Calculated properties

near-interfacial oxygen vacancy in the SiO₂/Si(110) system, 0.2 Å into the amorphous SiO2 from interface 1, at a site bonded to 2 Si
functional: HISS
remark: one site in one model; shallow levels aren't counted
stable charge across the gap of Si: 0.00 e